DFT results

TaPdTe2 (P21/c), free-standing 2D crystal, 2 layers by LDA (VWN) (remark: doubtful) → density of states within about 0.2 eV of the Fermi level 0.469 states/eV per atom
MoCo3Al2 (P4/mmm), (101) surface, 10.5 Å film by PBEsol → density of states within about 0.2 eV of the Fermi level 0.791 states/eV per atom
Ba4Ag2N (P21/m), (010) surface, 11.5 Å film by MS-PBEl (remark: doubtful: the cells may differ in a second way, such as a distortion that only some of them made, so their differences needn't come from the stated change) → density of states within about 0.2 eV of the Fermi level 0.854 states/eV per atom
VWMo2Si8(010) surface (Cmm2), 3.9 Å film by PBEsol → density of states within about 0.2 eV of the Fermi level 1.158 states/eV per atom